Calculated properties

Within r2SCAN, hcp Ru (11$\bar{2}$1)[1$\bar{1}$00] symmetric tilt grain boundary containing Pt (solute at the Ru site with the most free volume, 1 atom per 0.84 nm²) (remark: this method missed its lab check) is found to have a segregation energy relative to a substitutional site in bulk Ru (negative = favorable segregation) of -0.12 eV.